Computed values

According to HSE06 on r²SCAN geometries, Sn on Ga's site at the As core of the Frank partial of vacancy type in GaAs (F-43m) (Burgers vector 1/3⟨111⟩, line along ⟨110⟩, fault plane (111), lowest core structure found, one defect per 16.0 Å of line) (remark: not checked against measurements) has a lowest-formation-energy charge state in the dislocation core, EF at midgap of 1 e and a thermodynamically stable defect charge state in bulk, midgap Fermi level of 1 e.
According to HSE06 on r²SCAN geometries, interstitial Hf at the perfect screw dislocation in Si (Fd-3m) (Burgers vector 1/2⟨110⟩, line along ⟨110⟩, core structure: glide set, reconstructed with a double period, one defect per 15.4 Å of line) (remark: not checked against measurements) has a lowest-formation-energy charge state in the dislocation core, EF at midgap of 0.00 e, a thermodynamically stable defect charge state in bulk, midgap Fermi level of 1 e, a core-site defect level (+1/0) above bulk Ev of 0.43 eV, a charge transition level ε(+3/+2) in the bulk, relative to the VBM of 0.07 eV, a charge transition level ε(+2/+1) in the bulk, relative to the VBM of 0.25 eV and a charge transition level ε(+1/0) in the bulk, relative to the VBM of 0.95 eV.